Calculated properties

BiNbO4 (C2/c); MACE-MPA-0 (machine-learned potential); formation energy: -2.24 eV/atom
(001) BaIrP surface (No. 64), slab thickness = 7.7 Å; PBEsol; electron affinity: 3.90 eV